Computed values

Within DFT (PBEsol), neutral Ta(Ru) in Ta₂Ru in Cmcm, No. 63 (supercell size: 36 atoms, chemical potential limit: Ru-rich) is found to have a defect formation energy of 0.37 eV.